Simulation summary

According to r²SCAN+rVV10, Ag2Te2S5 (Ima2) has a volume per atom of 24.6 Å^3/atom. According to r²SCAN, CoZnAs (P4/nmm) has an unscreened plasma frequency of 3.26 eV, a Fermi-surface rms average of vF of 4.01 ×10⁵ m/s, an electrical resistivity times electron MFP of 19.3 ×10⁻¹⁶ Ω m², a smallest intraband plasma frequency of 1.44 eV, a largest principal plasma frequency of 3.85 eV and a resistivity–mean free path product along the best axis of 13.9 ×10⁻¹⁶ Ω m². At the r²SCAN+rVV10 level, RbYSe4 (P4/nbm) shows a volume per atom of 27.7 Å^3/atom. According to r²SCAN, TiV3B4 (Pmm2) has an unscreened plasma frequency of 3.43 eV, a Fermi-surface rms average of vF of 3.75 ×10⁵ m/s, an electrical resistivity times electron MFP of 16.5 ×10⁻¹⁶ Ω m², a smallest intraband plasma frequency of 2.91 eV, a largest principal plasma frequency of 4.05 eV and a resistivity–mean free path product along the best axis of 12.4 ×10⁻¹⁶ Ω m². According to r²SCAN shifted to the HSE06 gap+SOC, BiCuSCl2 (Cmcm) has a calculated offset of the absorption onset above the band gap of 0.17 eV, an E_onset (direct absorption, α = 10/μm) of 2.00 eV, an absorption coefficient at 589 nm from direct transitions of 14 per μm and a η_max of an ideal 0.5 μm thick solar cell (direct transitions only) of 28.5 %. At the r²SCAN level, CaMg3 (P63/mmc) (remark: metallic, and in good metals electrons carry most of the heat) shows a carrier thermal conductivity at 300 K according to the Wiedemann–Franz law of 56 W m-1 K-1, a B/G of 2.72, a vl of 5.18 km/s, a transverse acoustic velocity of 2.57 km/s, an average sound velocity of 2.89 km/s, a Debye temperature θD of 287 K and a minimum lattice thermal conductivity of 0.64 W m-1 K-1. At the r²SCAN level, Ra3Si2B6O16 (P-1) shows a volume per atom of 12.0 Å^3/atom. According to r²SCAN, Ca2Pt2InGe3 (Cm) has an average atomic basin volume of calcium from Bader analysis of 13.4 Å3, an average atomic basin volume of platinum from Bader analysis of 24.8 Å3, an average atomic basin volume of indium from Bader analysis of 22.6 Å3 and an average atomic basin volume of germanium from Bader analysis of 20.2 Å3. According to r²SCAN, Ta2MnCo3 (R-3m) has a Ta magnetic moment of -0.36 Bohr magnetons, a Mn magnetic moment of 2.51 Bohr magnetons and a Co magnetic moment of 0.79 Bohr magnetons. According to r²SCAN, Am2GeMoO8 (I-4) has a fully spin-polarised energy range at the top of the valence band of 1.85 eV and an opposite-spin conduction band edge above the CBM of 0.92 eV. According to r²SCAN, Sr3Mg2Au4 (C2/m) has a Sr 4d contribution to N(EF) in states per eV per Sr atom of 0.60 and an Au 5d contribution to N(EF) in states per eV per Au atom of 0.044. At the r²SCAN level, La4FeAu (C2/c) shows a magnetic moment of 0.11 μB/atom. At the r²SCAN level, La3AgIn2 (P4/mmm) shows a magnetisation μ0M of 0.026 T and a spin polarization at EF of -8 %. According to HSE, BaNiTeO6 (P312) has a calculated band gap of 3.16 eV. At the r²SCAN+rVV10 level, Bi8Te3 (R-3m) shows a Bi 6s contribution to N(EF) in states per eV per Bi atom of 0.005, a Bi 6p contribution to N(EF) in states per eV per Bi atom of 0.057, a Te 5s contribution to N(EF) in states per eV per Te atom of 0.011 and a Te 5p contribution to N(EF) in states per eV per Te atom of 0.022. According to r²SCAN, Sr2GaSi (Amm2) has a number of 4s electrons per gallium atom in filled states of 1.4, an occupied Ga 4s band centre relative to EF of -5.93 eV, a number of 4p electrons per gallium atom in filled states of 2.8, an occupied Ga 4p band centre relative to EF of -1.66 eV, a number of 3p electrons per silicon atom in filled states of 3.6 and an occupied Si 3p band centre relative to EF of -1.73 eV.